First-principles data

According to r²SCAN+rVV10, an Ir(100) [Fm-3m]/Li3NbO4(100) [I-43m] stack (remark: this method failed a lab check: work of separation) has a work of separation per unit area of 1.07 J m⁻².

At the HSE06+SOC level, the junction between In0.125Al0.8125Ga0.0625N and GaN (substrate: GaN(10−10)) shows a CBO (second layer − the first layer) of -0.448 eV, a theoretical band gap of the first layer of 4.07 eV and a theoretical band gap of the second layer of 3.22 eV.

At the r²SCAN+rVV10 with HSE06 band edges level, Pm-3m LaZn(110) on Imma Zn2SnO4(001) [spinel (100)] (remark: this method failed a lab check: a barrier's change between two metals on one substrate) shows an n-type Schottky barrier of -0.501 eV and a p-type Schottky barrier of 3.32 eV.

At the r²SCAN+rVV10 with HSE06 band edges level, monolayer MoS2 stacked on monolayer BiClTe (remark: this method failed a lab check: barrier for holes) shows a VBO (bottom layer − the top layer) of 0.246 eV.